DFT results

* SiH4 on clean GaSb(110), adsorbed as the whole molecule, 0.63 per square nanometre: r2SCAN+rVV10 shortest H-Ga bond length between adsorbate and surface 2.16 Å, largest adsorption-induced change in Si-H bond length 0.027 Å
* C2H6 adsorbed on fluorinated β-Ga2O3(010), with 2.9 terminal F and 8.7 bridging F per nm², coverage 0.73 per nm², intact: r2SCAN+rVV10 (remark: the surface is metastable, as it has a lower form) shortest H-Ga bond length between adsorbate and surface 2.19 Å, largest adsorption-induced change in C-H bond length 0.017 Å, largest change in C–C bond distance upon adsorption -0.004 Å